Calculated properties

Calculations on the reaction O-AlMeCl* + OH → O-AlCl(OH)* + Me (ligand's substitution by a radical; following O-H* + AlMe2Cl → O-AlMeCl* + CH4; the grafted Al is bonded to one O and one OH of the surface) on α-cristobalite SiO$_{2}$(101) terminated by 4.9 non-geminal single silanol groups per nm² (1.63 nm² cell) with HSE06-D3(BJ)//r2SCAN+rVV10 (remark: not checked against measurements; a barrierless path may exist; the saddle may be that of another motion; the surface has already gained unpaired spins) yield a barrier height referenced to the adsorbed state of 0.23 eV.